Computed values

compound  symmetry  method  remark  ΔH_f [eV per atom]
In1 Mo1 Ti2  P4/mmm  HSE06  doubtful: it includes the strain energy of another functional's geometry  -0.28